Calculated properties

PBE0-D3(BJ)//ωB97X-D3(BJ) predicts that the gas-phase complex formed between NbBr5 and HN(CH3)2 before protolysis releases HBr and leaves Nb(N(CH3)2)Br4 (spin-zero state) (remark: not checked against measurements) has an enthalpy relative to the separated reactants at 298 K of -110.2 kJ mol⁻¹.
detailed balance with unit sticking on optB88-vdW//rev-vdW-DF2 predicts that CH3Cl adsorbed on the ZrAl3(110) surface, D0₂₃ structure, Al-terminated (remark: the same calculation in rev-vdW-DF2 missed its lab check on binding energies) has a log10(k_d/s⁻¹) for desorption at 200 °C of 10.7, a log10(k_d/s⁻¹) for desorption at 300 °C of 11.2 and a log10(k_d/s⁻¹) for desorption at 400 °C of 11.6.
PBEsol ΔSCF on HSE06 geometries gives an O atom (bonded to 3 Al at 1.79 to 1.85 Å; 2.6 Å from the defect's centre; 1.1 Å into the amorphous Al2O3 from the interface at the N face (000-1) of GaN) at an N vacancy (charge +1; 0.9 Å into the GaN from the interface at the N face (000-1) of GaN) in a stack of Al2O3 on GaN(0001) (remark: atoms' shifts narrowly missed their lab check; one small model of the interface; the glass has partly ordered) an O 1s BE shift (reference: mean peak position inside the amorphous Al2O3, defect absent) of 0.97 eV, a ΔE_init(O 1s) relative to the mean binding energy inside defect-free a-Al2O3 of 1.29 eV and a screening contribution to the O 1s binding-energy shift with respect to the average inside the a-Al2O3 without the defect of -0.32 eV.
RPBE predicts that a single Ag adatom at a close-packed step of Ta(110) (remark: the same calculation in r2SCAN+rVV10 missed its lab check on metal adatoms) has an E_ads(step foot) relative to the gas-phase atom (negative = exothermic) of -2.699 eV.
rev-vdW-DF2//r²SCAN+rVV10 gives Nb(110) + 9.8 I/nm² (adsorbed on the bare surface) (A = 0.92 nm² per surface cell) (remark: a rebuilt layer, which a real surface needn't reach; r2SCAN+rVV10 missed its lab check on level shifts) an E_vac − E_F of 5.17 eV and a change in work function from the unmodified surface of 0.45 eV.
r²SCAN+rVV10 gives an adatom of N on free-standing monolayer MoSi2N4 (remark: not checked against measurements) a defect formation energy in the neutral charge state, with the chemical potential set by N2 gas of 4.68 eV.
HSE predicts that the La-Ta pair (LaHf–TaHf) in HfZrO4 (hafnium zirconate) (Pc, #7) (polar orthorhombic phase, Hf and Zr in alternate (001) planes, charge +1, spin 1/2, about C1 symmetry, nucleus: La with 8 O at 2.29 to 2.96 Å, part of the defect, 2.32 Å from the atom with the most spin) (remark: a lower, rearranged state exists) has an atomic spin population (Voronoi partitioning) of 0.031 electrons, a spin-up minus spin-down s occupation in the atom's PAW sphere of 0.003 electrons, a N_p↑ − N_p↓ in the atom's PAW sphere of 0.019 electrons, an integrated d spin density inside the atomic PAW sphere of 0.006 electrons and a f-projected spin magnetization within the atom's PAW sphere of 0.005 electrons.
r²SCAN+rVV10 with HSE06 band edges gives a Re substitutional on Al (ReAl) in Al4AsSb3 (P-43m, #215) (chemically ordered alloy) a ZPL energy for electron capture by the +1 charge state of 0.94 eV, a relaxation energy for electron capture in charge state +1 of 0.08 eV and a PL band width W(300 K) for electron capture by the +1 state of 0.15 eV.